First-principles data

* cobalt aluminide (CoAl) (Pm-3m, #221), under uniaxial tension along [211], all other stress components relaxed: DFT-r2SCAN (remark: run without spin, though a magnetic state lies lower at the highest stress) true stress at 15% tensile strain 26.9 GPa, true stress at 17.5% tensile strain 27.7 GPa, true stress at 20% tensile strain 27.7 GPa, true stress at 22.5% tensile strain 27.1 GPa